Computed values

Crystal; Space group; Theory; Width of the hyperbolic frequency range [eV]; Mean imaginary part of the interband dielectric function from 800 to 2500 nm
Cu₈Zn₂Si; No. 12; r²SCAN; 0.00; 36
Y₂Ni₃AgGe₄; No. 115; r²SCAN; 0.00; 27
In₂Sn₄Bi; No. 65; r²SCAN; 0.00; 87
Sc₂Fe₃Cu; No. 194; r²SCAN; 0.00; 46
Ba₂Cu₃Zn; No. 69; r²SCAN; 0.00; 26
Pd₉SnSb₂; No. 123; r²SCAN; 0.00; 29
Fe₂NiSi; No. 139; r²SCAN; 0.00; 29
Pt2AuZn6; Immm; r²SCAN; 0.00; 28